r²SCAN+rVV10 with HSE06 band edges run on Re (0001)/BaMg2Sb2 (0001) interface (remark: this method failed a lab check: a barrier's change between two metals on one substrate) finished: electron barrier height = 0.144 eV, hole barrier height = 1.02 eV
r²SCAN+rVV10 with HSE06 band edges run on Sb (0001)/AlP (110) interface (remark: this method failed a lab check: a barrier's change between two metals on one substrate) finished: electron barrier height = 0.851 eV, hole barrier height = 1.41 eV
r²SCAN with HSE06 band edges run on RuO2 on top of GaP (110) (remark: this method failed a lab check: a barrier's change between two contacts on one III–V crystal; this method failed a lab check: a barrier's change between two nitrides or other such compounds on Si or Ge) finished: electron barrier height = 1.23 eV, hole barrier height = 1.01 eV
r²SCAN+rVV10 with HSE06 band edges run on LaB6 (111)/TeO3 (10-11) interface (remark: this method failed a lab check: a barrier's change between two metals on one substrate) finished: electron barrier height = -0.323 eV, hole barrier height = 3.47 eV
r²SCAN+rVV10 with HSE06 band edges run on Hf3Te2 (001)/cubic ZrO2 (111) interface (remark: this method failed a lab check: a barrier's change between two metals on one substrate) finished: electron barrier height = 1.29 eV, hole barrier height = 3.71 eV
r²SCAN with HSE06 band edges run on YSi on InAs(001) (remark: this method failed a lab check: a barrier's change between two contacts on one III–V crystal; this method failed a lab check: a barrier's change between two nitrides or other such compounds on Si or Ge) finished: electron barrier height = -0.603 eV, hole barrier height = 0.853 eV
r²SCAN with HSE06 band edges run on Gd on top of InP (100) (remark: this method failed a lab check: a barrier's change between two contacts on one III–V crystal; this method failed a lab check: a barrier's change between two nitrides or other such compounds on Si or Ge; 4f levels left out) finished: electron barrier height = 0.111 eV, hole barrier height = 1.22 eV
r²SCAN+rVV10 with HSE06 band edges run on Ni3S2 (10-11)/Cu2CdGeS4 (010) interface (remark: this method failed a lab check: a barrier's change between two metals on one substrate) finished: electron barrier height = 0.492 eV, hole barrier height = 1.21 eV
r²SCAN+rVV10 with HSE06 band edges run on Pd4Se (100)/OsAl2 (110) interface (remark: this method failed a lab check: a barrier's change between two metals on one substrate) finished: electron barrier height = 0.903 eV, hole barrier height = 0.131 eV
r²SCAN+rVV10 with HSE06 band edges run on monolayer α-In2Se3 (tetrahedral In down)/PtTe interface (remark: this method failed a lab check: a barrier's change between two contacts, against spectra) finished: electron barrier height = 0.742 eV, hole barrier height = 0.795 eV
r²SCAN with hybrid band edges run on amorphous Al0.8Si0.2O0.64N0.64 gate dielectric on GaN (remark: a learned potential made the glass; this method failed a lab check: barrier for electrons) finished: ΔEc (barrier for electrons) = 2.13 eV
r²SCAN+rVV10 with HSE06 band edges run on Au (111)/SnWO4 (010) interface (remark: this method failed a lab check: a barrier's change between two metals on one substrate) finished: electron barrier height = 0.327 eV, hole barrier height = 1.45 eV
r²SCAN+rVV10 with HSE06 band edges run on Rh2P (100)/cubic CdS (100) interface (remark: this method failed a lab check: a barrier's change between two metals on one substrate) finished: electron barrier height = 0.0453 eV, hole barrier height = 2.06 eV
r²SCAN+rVV10 with HSE06 band edges run on Cu (100)/SrSnO3 (010) interface (remark: this method failed a lab check: a barrier's change between two metals on one substrate) finished: electron barrier height = 0.707 eV, hole barrier height = 2.87 eV
r²SCAN+rVV10 with HSE06 band edges run on Dy (10-11)/AgAlSe2 (101) interface (remark: this method failed a lab check: a barrier's change between two metals on one substrate; 4f levels left out) finished: electron barrier height = 0.448 eV, hole barrier height = 1.86 eV
r²SCAN+rVV10 with HSE06 band edges run on TaN (10-10) (P-6m2)/Ca4Bi2O (001) interface (remark: this method failed a lab check: a barrier's change between two metals on one substrate) finished: electron barrier height = 1.58 eV, hole barrier height = -0.655 eV
r²SCAN+rVV10 with HSE06 band edges run on V3B4 (001)/MgF2 (100) interface (remark: this method failed a lab check: a barrier's change between two metals on one substrate) finished: electron barrier height = 2.10 eV, hole barrier height = 7.53 eV
r²SCAN+rVV10 with HSE06 band edges run on Cu2SnTe3 (010)/InAs (110) interface (remark: this method failed a lab check: a barrier's change between two metals on one substrate) finished: electron barrier height = -0.0299 eV, hole barrier height = 0.321 eV
r²SCAN+rVV10 with HSE06 band edges run on Fm-3m LuS(100) on Pnma CaSnO3(001) (remark: this method failed a lab check: a barrier's change between two metals on one substrate) finished: electron barrier height = 0.0502 eV, hole barrier height = 4.16 eV
r²SCAN+rVV10 with HSE06 band edges run on CoGa (110)/cubic C (110) interface (remark: this method failed a lab check: a barrier's change between two metals on one substrate) finished: electron barrier height = 3.86 eV, hole barrier height = 1.45 eV
r²SCAN+rVV10 with HSE06 band edges run on PtCoO2 (0001)/NaF (100) interface (remark: this method failed a lab check: a barrier's change between two metals on one substrate) finished: electron barrier height = 2.85 eV, hole barrier height = 5.99 eV
r²SCAN+rVV10 with HSE06 band edges run on Cu (111)/HfSe2 (0001) interface (remark: this method failed a lab check: a barrier's change between two metals on one substrate) finished: electron barrier height = 0.154 eV, hole barrier height = 0.845 eV
r²SCAN+rVV10 with HSE06 band edges run on Pm-3m LaPd3(110) on Ia-3 La2O3(110) (remark: this method failed a lab check: a barrier's change between two metals on one substrate) finished: electron barrier height = 0.868 eV, hole barrier height = 4.04 eV
r²SCAN with HSE06 band edges run on NiSi2 on GaSb(001) (remark: this method failed a lab check: a barrier's change between two contacts on one III–V crystal; this method failed a lab check: a barrier's change between two nitrides or other such compounds on Si or Ge) finished: electron barrier height = 0.400 eV, hole barrier height = 0.138 eV